Calculated properties

Calculations on S(Ge)-V(Ge) in Ge (at the measured lattice, charge +1, spin 1/2, about Cs symmetry, nucleus: Ge with 3 Ge at 2.46 to 2.48 Å, with the most spin) with DD-PBE0 on HSE06 geometries (remark: probably depends on the cell's size; sensitive to the k-mesh; rough, as it's sensitive to the k-mesh; the isotropic part lacks core polarization) yield a ⁷³Ge isotropic HF parameter a of -141 MHz and a uniaxial part (A∥ − A_iso)/2 of the Ge-73 hyperfine tensor of -11.3 MHz.